Computed values

Calculations on an O dopant on an As site in BaAgAs (P63/mmc, hexagonal) with r2SCAN+rVV10 with HSE06 band edges yield an unpaired-electron count n_unp at a net charge of +1 of 0.00, an unpaired-electron count n_unp at a net charge of 0 of 1 and an unpaired-electron count n_unp at a net charge of -1 of 0.00.

With r2SCAN with HSE06 band edges, we obtain for a Mn dopant on a Cd site in Cd3O2S (Cc, monoclinic) (position 4a, x/a = 0.06, y/b = 0.23, z/c = 0.51) an unpaired-electron count n_unp at a net charge of +3 of 2, an unpaired-electron count n_unp at a net charge of +2 of 3, an unpaired-electron count n_unp at a net charge of +1 of 4 and an unpaired-electron count n_unp at a net charge of 0 of 5.

Calculations on a W dopant on a Ta site in thoreaulite (SnTa2O6) with r2SCAN with HSE06 band edges yield an unpaired-electron count n_unp at a net charge of +1 of 0.00, an unpaired-electron count n_unp at a net charge of 0 of 1 and an unpaired-electron count n_unp at a net charge of -1 of 2.

With r2SCAN with HSE06 band edges, we obtain for an As-site vacancy in Cd2Si2AsP3 (C2, monoclinic) an unpaired-electron count n_unp at a net charge of +3 of 0.00, an unpaired-electron count n_unp at a net charge of +2 of 1, an unpaired-electron count n_unp at a net charge of +1 of 0.00, an unpaired-electron count n_unp at a net charge of 0 of 1 and an unpaired-electron count n_unp at a net charge of -1 of 0.00.

Calculations on interstitial O in silver metasilicate (P212121, orthorhombic) with r2SCAN with HSE06 band edges (remark: further charges may be stable) yield an unpaired-electron count n_unp at a net charge of 0 of 0.00, an unpaired-electron count n_unp at a net charge of -1 of 1 and an unpaired-electron count n_unp at a net charge of -2 of 0.00.

Calculations on a Cr dopant on an Y site in Ba2YAlSe5 (P-1, triclinic) with r2SCAN+rVV10 with HSE06 band edges (remark: further charges may be stable) yield an unpaired-electron count n_unp at a net charge of +1 of 2, an unpaired-electron count n_unp at a net charge of 0 of 3 and an unpaired-electron count n_unp at a net charge of -1 of 4.

Calculations on an Al dopant on a Zr site in SrZr(PO4)2 (P-1, triclinic) with r2SCAN with HSE06 band edges (remark: further charges may be stable) yield an unpaired-electron count n_unp at a net charge of 0 of 1 and an unpaired-electron count n_unp at a net charge of -1 of 0.00.

Calculations on interstitial Ba in Ba4Ti3O10 (Fmm2) with r2SCAN with HSE06 band edges (remark: further charges may be stable) yield an unpaired-electron count n_unp at a net charge of +2 of 0.00 and an unpaired-electron count n_unp at a net charge of +1 of 1.

Calculations on a Li dopant on a Mg site in Mg2SnSiAs4 (I-4, tetragonal) (direct coordinates 0 0.5 0.25, Wyckoff symbol 2c) with r2SCAN+rVV10 with HSE06 band edges yield an unpaired-electron count n_unp at a net charge of 0 of 1 and an unpaired-electron count n_unp at a net charge of -1 of 0.00.

Calculations on an O dopant on a Bi site in Ti2Ni2AlBi (I-42d, tetragonal) with r2SCAN with HSE06 band edges yield an unpaired-electron count n_unp at a net charge of +1 of 0.00, an unpaired-electron count n_unp at a net charge of 0 of 1, an unpaired-electron count n_unp at a net charge of -1 of 0.00 and an unpaired-electron count n_unp at a net charge of -2 of 1.

With r2SCAN with HSE06 band edges, we obtain for Sc on Al's site in Ba6Sc2Al4O15 (P2/c) (site 4g at 0.25 0.25 0.05) (remark: further charges may be stable) an unpaired-electron count n_unp at a net charge of 0 of 0.00, an unpaired-electron count n_unp at a net charge of -1 of 1 and an unpaired-electron count n_unp at a net charge of -2 of 0.00.

With r2SCAN+rVV10 with HSE06 band edges, we obtain for Sn on the Sr site in Sr2SnS4 (Ama2, orthorhombic) (4b position, fractional coordinates 0.25, 0.19, 0.46) (remark: further charges may be stable) an unpaired-electron count n_unp at a net charge of +2 of 0.00, an unpaired-electron count n_unp at a net charge of +1 of 1 and an unpaired-electron count n_unp at a net charge of 0 of 0.00.

With r2SCAN with HSE06 band edges, we obtain for interstitial In in In2SnO5 (Cmcm, orthorhombic) (remark: further charges may be stable) an unpaired-electron count n_unp at a net charge of +3 of 0.00 and an unpaired-electron count n_unp at a net charge of +2 of 1.

With r2SCAN with HSE06 band edges, we obtain for a Nb dopant on a Ti site in silver hexafluorotitanate (P42/mnm, tetragonal) (remark: further charges may be stable) an unpaired-electron count n_unp at a net charge of +1 of 0.00 and an unpaired-electron count n_unp at a net charge of 0 of 1.

Calculations on a P-site vacancy in MgBeSi2P4 (I-4, tetragonal) with r2SCAN with HSE06 band edges (remark: further charges may be stable) yield an unpaired-electron count n_unp at a net charge of +1 of 0.00, an unpaired-electron count n_unp at a net charge of 0 of 1 and an unpaired-electron count n_unp at a net charge of -1 of 0.00.

With r2SCAN with HSE06 band edges, we obtain for a Mg-site vacancy in magnesium selenate (Pnma, orthorhombic) an unpaired-electron count n_unp at a net charge of +4 of 0.00, an unpaired-electron count n_unp at a net charge of +2 of 0.00, an unpaired-electron count n_unp at a net charge of +1 of 1, an unpaired-electron count n_unp at a net charge of 0 of 0.00, an unpaired-electron count n_unp at a net charge of -1 of 1 and an unpaired-electron count n_unp at a net charge of -2 of 0.00.